Computed values

melt-quenched amorphous Al-Hf-Sc-Si-O (cation ratio Al:Hf:Sc:Si = 52:27:16:5) was studied in r²SCAN+rVV10 (remark: a learned potential made the glass), where its mass density (ρ) equals 5.331 g/cm^3, its E-modulus equals 144 GPa, its cation coordination number (mean) equals 5.30, its average distance between bonded atoms equals 1.960 Å and its formation energy per atom equals -3.44 eV per atom.
amorphous molybdenum-copper (66 at.% Mo and 34 at.% Cu) was studied in DFT (r2SCAN) (remark: a learned potential made the glass), where its mass density (ρ) equals 9.645 g/cm^3, its average coordination number equals 12.6, its average distance between bonded atoms equals 2.766 Å and its formation energy per atom equals 0.337 eV per atom.
Within DFT (r2SCAN), amorphous W57Zr25Si18 (remark: a learned potential made the glass) is found to have a mass density (ρ) of 12.65 g/cm^3, an average coordination number of 12.4, an average distance between bonded atoms of 2.924 Å and a formation energy per atom of 0.0407 eV per atom.
Within DFT (r2SCAN), amorphous titanium-tantalum-zirconium-phosphorus (46 at.% Ti, 15 at.% Ta, 15 at.% Zr and 24 at.% P) (remark: a learned potential made the glass) is found to have a mass density (ρ) of 6.885 g/cm^3, an average coordination number of 11.9, an average distance between bonded atoms of 2.901 Å and a formation energy per atom of -0.611 eV per atom.